First-principles data

When La3Mo14O30 (space group P-1) is calculated with r²SCAN, the shear modulus is 109 GPa and the Young's modulus of elasticity is 280 GPa. When the (010) surface of Y2FeSbO7 (space group Imma) is calculated with r²SCAN, the valence band maximum below the vacuum level is 5.08 eV.